Computed values

HSE06+SOC run on MoAlB MAB phase [Cmcm], free holes finished: thermoelectric power (TEP) at room temperature with doping of 1e+18 per cubic centimetre = -11 μV K⁻¹, thermoelectric power (TEP) at room temperature with doping of 1e+19 per cubic centimetre = -12 μV K⁻¹, thermoelectric power (TEP) at room temperature with doping of 1e+20 per cubic centimetre = -12 μV K⁻¹, thermoelectric power (TEP) at room temperature with doping of 1e+21 per cubic centimetre = -16 μV K⁻¹
r2SCAN+SOC run on copper hafnium telluride (Cu2HfTe3) [C2/m], free holes (remark: The undoped crystal's own electrons and holes change the coefficient by 10 μV/K or more up to 10¹⁹ per cm³ at 300 K, up to 10¹⁹ at 600 K and up to 10²⁰ at 900 K, and the second set's often at heavier doping and lower temperature too. Those values, of which some even have their sign reversed, hang on the gap, and on giving electrons and holes the same relaxation time. r2SCAN usually makes a gap too narrow. HSE06 gives these bands a gap of 0.41 eV) finished: peak thermoelectric power factor per relaxation time at 600 K for a thermopower magnitude of 100 μV/K or more = 7.3 ×10¹⁰ W/(m K² s), peak thermoelectric power factor per relaxation time at 900 K for a thermopower magnitude of 100 μV/K or more = 14 ×10¹⁰ W/(m K² s)
r2SCAN+rVV10 run on silver vanadium selenide (Ag2VSe4) [P-42m] (remark: without LO-TO splitting) finished: highest Γ-point phonon frequency = 364 cm-1
r2SCAN+SOC run on Ca2Sb2O2Se3 [C2/m], free holes (remark: The undoped crystal's own electrons and holes change the coefficient by 10 μV/K or more up to 10¹⁸ per cm³ at 600 K and up to 10¹⁹ at 900 K, and the second set's often at heavier doping and lower temperature too. Those values hang on the gap, and on giving electrons and holes the same relaxation time. r2SCAN usually makes a gap too narrow. HSE06 gives these bands a gap of 0.63 eV) finished: maximum PF/τ at room temperature = 5.6 ×10¹⁰ W/(m K² s), maximum PF/τ at 600 K = 19 ×10¹⁰ W/(m K² s), maximum PF/τ at 900 K = 37 ×10¹⁰ W/(m K² s)
r²SCAN run on ordered BeSn0.5Si0.5P2 [I-4] finished: main Raman peak position = 331 cm-1, area fraction of the most intense Raman line in per cent = 45, Raman scattering efficiency S of the strongest mode = 6300 ×10⁻⁹ per cm per sr, total Raman scattering efficiency S = 14000 ×10⁻⁹ per cm per sr, average electronic permittivity εel = 9.33
r²SCAN run on Sr3GeO5 [I4cm] finished: average volume per atom = 14.8 Å^3/atom
r²SCAN run on CaGa2TeO6 [C2/c] (remark: has imaginary modes; without LO-TO splitting) finished: highest Γ-point phonon frequency = 781 cm-1
r2SCAN+rVV10 run on BaCaZnP2 [Cmc21], at 300 K finished: phonon frequency at which cumulative κ_lat reaches 50% of the total = 44 cm-1, phonon frequency at which cumulative κ_lat reaches 90% of the total = 154 cm-1
r2SCAN+rVV10 run on SrCaMgBi2 [Cmc21] finished: √⟨u²⟩ per Cartesian component for Sr at 0 K = 0.050 Å, √⟨u²⟩ per Cartesian component for Ca at 0 K = 0.055 Å, √⟨u²⟩ per Cartesian component for Mg at 0 K = 0.062 Å, √⟨u²⟩ per Cartesian component for Bi at 0 K = 0.037 Å
r2SCAN+SOC run on ordered In0.25Ga1.75O3 [P-1], free holes finished: thermoelectric power (TEP) at room temperature with doping of 1e+18 per cubic centimetre = 746 μV K⁻¹, thermoelectric power (TEP) at room temperature with doping of 1e+19 per cubic centimetre = 548 μV K⁻¹, thermoelectric power (TEP) at room temperature with doping of 1e+20 per cubic centimetre = 350 μV K⁻¹, thermoelectric power (TEP) at room temperature with doping of 1e+21 per cubic centimetre = 160 μV K⁻¹
r²SCAN run on gallium vanadium oxide (Ga3VO7) [R3m] finished: maximum thickness-shear electromechanical coupling coefficient k² = 2.9 %, largest effective e31 of a substrate-clamped film = 0.56 C m⁻², maximum piezoelectric energy-harvesting figure of merit (FOM) = 3.3 GPa
r2SCAN+SOC run on hexagonal samarium trihydride [P-3c1] (remark: The undoped crystal's own electrons and holes change the coefficient by 10 μV/K or more up to 10¹⁸ per cm³ at 300 K, up to 10¹⁹ at 600 K and up to 10¹⁹ at 900 K, and the second set's often at heavier doping and lower temperature too. Those values hang on the gap, and on giving electrons and holes the same relaxation time. r2SCAN usually makes a gap too narrow. In the DFT code and without spin-orbit coupling, HSE06 gives these bands a gap of 0.43 eV) finished: S_undoped(300 K) with DOS scattering = 118 μV K⁻¹, S_undoped(600 K) with DOS scattering = 80 μV K⁻¹, S_undoped(900 K) with DOS scattering = 64 μV K⁻¹